Calculated properties

Li5Ce3S8 (lithium cerium sulfide) [R-3m, No. 166] was studied in DFT-r2SCAN, where its mean net atomic charge of Li from Bader analysis equals 0.91 e, its mean net atomic charge of Ce from Bader analysis equals 1.94 e and its mean net atomic charge of S from Bader analysis equals -1.30 e. Within DFT-r2SCAN, TaNiAs2 [P-3m1] is found to have a mean net atomic charge of Ta from Bader analysis of 1.35 e, a mean net atomic charge of Ni from Bader analysis of 0.13 e and a mean net atomic charge of As from Bader analysis of -0.74 e. Zr3O [P6322] was studied in DFT-r2SCAN, where its mean net atomic charge of Zr from Bader analysis equals 0.50 e and its mean net atomic charge of O from Bader analysis equals -1.50 e. Within DFT-r2SCAN, Rb3Li2AuF9 (rubidium lithium gold fluoride) [P-3m1, No. 164] is found to have a mean net atomic charge of Rb from Bader analysis of 0.91 e, a mean net atomic charge of Li from Bader analysis of 0.92 e, a mean net atomic charge of Au from Bader analysis of 1.84 e and a mean net atomic charge of F from Bader analysis of -0.71 e. the Ba-Mg-Ni compound BaMg2Ni [Cmcm, No. 63] was studied in DFT-r2SCAN, where its mean net atomic charge of Ba from Bader analysis equals 0.99 e, its mean net atomic charge of Mg from Bader analysis equals 0.93 e and its mean net atomic charge of Ni from Bader analysis equals -2.85 e. the Sr-Ag-Zn compound Sr2AgZn3 [Cm, No. 8] was studied in DFT-r2SCAN, where its mean net atomic charge of Sr from Bader analysis equals 1.31 e, its mean net atomic charge of Ag from Bader analysis equals -0.90 e and its mean net atomic charge of Zn from Bader analysis equals -0.57 e. Ag7SiF12 [R-3] was studied in DFT-r2SCAN, where its mean net atomic charge of Ag from Bader analysis equals 0.84 e, its mean net atomic charge of Si from Bader analysis equals 3.41 e and its mean net atomic charge of F from Bader analysis equals -0.77 e. Within DFT-r2SCAN, Pd8PtAl2 [C2/m] is found to have a mean net atomic charge of Pd from Bader analysis of -0.46 e, a mean net atomic charge of Pt from Bader analysis of -0.28 e and a mean net atomic charge of Al from Bader analysis of 1.97 e.